r²SCAN predicts that SrMg2AuGe (space group I4mm) has a states at Fermi level with spin-orbit coupling of 0.36 per eV per atom.
r²SCAN gives Sr2Ir2Al (space group #71) a states at Fermi level with spin-orbit coupling of 0.47 per eV per atom.